Calculated properties

GeSnO4 (Cmmm) | GGA-PBEsol (remark: without LO-TO splitting) | maximum zone-center phonon frequency (no LO-TO splitting) 773 cm⁻¹
LuYO3 (P3m1) | GGA-PBE | volume per atom 13.4 Å³ per atom